Computed values

At the LC-ωPBE-D3(BJ)/SMD//B3LYP-D4 level, the aqueous cleavage of the Zr-O bond of Zr(OH)3-OZr(OH)3 (a cluster model of ZrO2) by OH⁻ (2 further explicit waters, etchant at 1 mol/L, hydrolysis) (remark: this method missed its lab check; the change with temperature is unreliable; the metal has fewer neighbors than in many solids, so may react far more easily than its film; the metal may hold too few waters; ωB97M-V's barriers on metals are below measured ones; forms with a further bridge, which can be much lower, were left out) shows a log10 of the per-bond transition state theory rate in s⁻¹ at 80 °C in 1 M etchant of 5.6.

According to PBE0-D3(BJ)/SMD//B3LYP-D4, F⁻-mediated splitting of Si(OH)2F-OSiH3 (SiO2 model cluster) at its Si–O bond under aqueous conditions (4 further explicit waters, etchant at 1 mol/L, associative path) (remark: this method missed its lab check; the change with temperature is unreliable) has a log10 of the per-bond transition state theory rate in s⁻¹ at 80 °C in 1 M etchant of 2.7.

According to ωB97M-V/C-PCM//B3LYP-D4, F⁻-mediated splitting of Ge(OH)3-OGe(OH)3 (GeO2 model cluster) at its Ge–O bond under aqueous conditions (6 further explicit waters, etchant at 1 mol/L, associative path) (remark: this method missed its lab check; the change with temperature is unreliable) has a log10 of the per-bond transition state theory rate in s⁻¹ at 80 °C in 1 M etchant of 4.6.

At the PBE0-D3(BJ)/SMD//B3LYP-D4 level, aqueous-phase scission of the silicon–oxygen bond in Si(OH)F2-OSiH3 (a molecular model for SiO2) by HF (4 further explicit waters, etchant at 1 mol/L, associative path) (remark: this method missed its lab check; the change with temperature is unreliable) shows a log10 of the per-bond transition state theory rate in s⁻¹ at 80 °C in 1 M etchant of 5.1.